First-principles data

With PBEsol, we obtain for AlLa (Cmcm) a density of states within about 0.4 eV of the Fermi level of 0.696 states/eV per atom.

With r²SCAN, we obtain for Pt₅Co (P6̄2m) a density of states within about 0.4 eV of the Fermi level of 1.121 states/eV per atom, a spin polarisation near the Fermi level of -40.48 % and a largest spin moment on one atom of 2.377 μB.